First-principles data

[ωB97X-D3(BJ)] gaseous CoH2⁺, triplet, rearranged, cation of: cobalt dihydride: shortest Co–H interatomic distance = 1.813 angstrom, angle between two Co–H bonds = 25 deg